Simulation summary

DD-PBE0 on HSE06 geometries gives a complex of Al-site Ga and Al-site Hf in AlN (charge 0, spin 1/2, about C1 symmetry, nucleus: Al with 4 N at 1.87 to 1.89 Å, 3.27 Å from the atom with the most spin) (remark: the isotropic part lacks core polarization) an isotropic hyperfine parameter a for ²⁷Al of 34.0 MHz and a ²⁷Al anisotropic hyperfine constant b (A∥ = a + 2b) of 1.59 MHz.

r²SCAN on HSE06 geometries gives a complex of Al-site Y and an O vacancy in α-Al$_2$O$_3$ [No. 167] (charge +1, spin 1/2, about C1 symmetry, nucleus: Al with 5 O at 1.79 to 1.98 Å, 2.94 Å from the atom with the most spin) (remark: the isotropic part lacks core polarization) an isotropic hyperfine parameter a for ²⁷Al of 48.7 MHz and a ²⁷Al anisotropic hyperfine constant b (A∥ = a + 2b) of 8.07 MHz.